DFT results

With LDA, we obtain for VMnGa [I4mm] (+0.75% uniaxial strain along [001]) a lowest optical phonon at the zone centre (negative if imaginary) of 194.9 cm⁻¹.
Calculations on hexagonal SnFe3Ge2 [P6/mmm, #191] with LDA (VWN) yield a magnetic moment of 0.62 μB/atom.
With r2SCAN, we obtain for rock-salt GaSb a formation energy of 0.06 eV/atom. When GaSb (F-43m) is measured, the formation enthalpy is -41.86 kJ/mol (298 K).
Calculations on monoclinic BaCu2SiSe2Te2 [C2, #5] with r2SCAN+rVV10 yield a formation energy of -0.71 eV/atom.